DFT results

Crystal; Symmetry; System; Method; Remark; Result
germanium-I; -; substitutional Co atom, experimental lattice constants, 0 charge state, S = 1/2, approximate C_3v symmetry; r2SCAN on HSE06 geometries; may be spin-contaminated; "combined contribution of all cobalt atoms to the net spin magnetisation 1.67 electrons; combined contribution of all germanium atoms to the net spin magnetisation -0.67 electrons"
wurtzite GaN; P63mc; Co on Ga's site, charge +1, spin 5/2, about C3v symmetry; hybrid DFT (HSE06); -; "combined contribution of all cobalt atoms to the net spin magnetisation 3.15 electrons; combined contribution of all gallium atoms to the net spin magnetisation 0.11 electrons; combined contribution of all nitrogen atoms to the net spin magnetisation 1.73 electrons"
InGaZnO4; P2/m; Co on Ga's site, Ga and Zn ordered in rows, charge -1, spin 3/2, about Cs symmetry; DD-PBE0 on HSE06 geometries; -; "combined contribution of all cobalt atoms to the net spin magnetisation 2.74 electrons; combined contribution of all gallium atoms to the net spin magnetisation 0.01 electrons; combined contribution of all indium atoms to the net spin magnetisation 0.00 electrons; combined contribution of all oxygen atoms to the net spin magnetisation 0.24 electrons; combined contribution of all zinc atoms to the net spin magnetisation 0.01 electrons"
anatase titanium dioxide; I41/amd; substitutional Co on the Ti site, spin-3/2 center with charge -2 and roughly C2 symmetry; PBEsol on HSE06 geometries; another electronic state than HSE06's; "combined contribution of all cobalt atoms to the net spin magnetisation 2.58 electrons; combined contribution of all oxygen atoms to the net spin magnetisation 0.41 electrons; combined contribution of all titanium atoms to the net spin magnetisation 0.01 electrons"
cubic magnesium oxide; Fm-3m; substitutional Co on the Mg site, charge 0, spin 3/2, about D2h symmetry; PBEsol on HSE06 geometries; "a mean over unlike nuclei or directions; another electronic state than HSE06's"; "combined contribution of all cobalt atoms to the net spin magnetisation 2.55 electrons; combined contribution of all magnesium atoms to the net spin magnetisation 0.02 electrons; combined contribution of all oxygen atoms to the net spin magnetisation 0.42 electrons"